Computed values

According to DFT-r2SCAN, La2Rh2Cd in P4/mbm has a shear modulus μ of 21 GPa and a Young's modulus of 57 GPa.
According to DFT-r2SCAN, CuHg2AlS4 in I-4 has a heat of formation of -0.59 eV per atom.
According to TASK, Ag2Zn(CO3)2 in R-3 has a calculated energy gap of 2.72 eV.
At the r2SCAN+rVV10 level, Zr3TlS(001) surface in Cmcm shows a γ_surf of 1.69 J/m2.